Computed values

crystal  symmetry  system  functional  result
WRh2  Cmcm  -  DFT-r2SCAN  net magnetic moment 0.00 μB per atom
Sr4TiNb3O12  Im-3m  -  DFT-r2SCAN  density 5.61 g/cm³; energy above competing phases 4 meV/atom; cohesive energy 6.45 eV/atom; states at Fermi level 0.23 per eV per atom
CsYTe2  R-3m  temperature: 900, bands: hse06, carriers: holes, doping: 19  AMSET without the carriers' screening of phonons (r2SCAN's bands fitted to HSE06's, with spin-orbit coupling)  Seebeck coefficient with 10¹⁹ holes per cm³ at 900 K by AMSET 378 μV/K; peak power factor with holes at 900 K by AMSET 3.1 μW/(cm K²); peak power factor with holes at 900 K by AMSET along the best axis 4.2 μW/(cm K²); ratio of the best axis's peak power factor with holes at 900 K by AMSET to the worst axis's at that doping 4.0; peak figure of merit with holes at 900 K for an assumed lattice 0.24
ScTiB4  P6/mmm  -  DFT-PBEsol  phonon-limited resistivity at 300 K along the best direction 6.12 μΩ cm; ratio of the highest to the lowest resistivity by direction 1.22; phonon-limited resistivity at 77 K by Ziman's formula 0.14 μΩ cm; rise of the phonon-limited resistivity with temperature at 300 K 0.564 % per K; Drude lifetime of the electrons at 300 K 26.6 fs; plasma energy in PBEsol 5.31 eV
MgHf2RhPt2Sb3  P3m1  -  DFT-r2SCAN  volume 21.0 Å³ per atom
Ra2PbTiO6  Amm2  -  DFT-HSE06  theoretical least direct gap 2.00 eV
Ti2VMn5Co4Ge4  P-42m  -  DFT-r2SCAN  volume 12.0 Å³ per atom
PtAuInBi  Pmm2  -  r2SCAN, intrinsic part, bands filled at 300 K  spin Hall conductivity in r2SCAN with the spin along its own flow 414 ħ/e S/cm; spin Hall conductivity in r2SCAN 9 ħ/e S/cm
KTaSe2  P63/mmc  -  r2SCAN+rVV10  volume 22.3 Å³ per atom
NaLiZn4In2Te8  P-42m  -  DFT-HSE06  net magnetic moment 0.00 μB per atom
Be3CoS4  P3m1  -  DFT-r2SCAN  formation energy -1.02 eV per atom
Li3ScTiV3Co5Ge5  Cm  -  r2SCAN+rVV10  shear modulus 100 GPa; Young's modulus 248 GPa